In2GaP3 in Cc | PBE | conduction-band effective mass 0.06 m_0
As3 B5 In1 N3 in Cm | vdW-DF-cx (remark: doubtful) | density of states within about 0.4 eV of the Fermi energy 0.049 states/eV per atom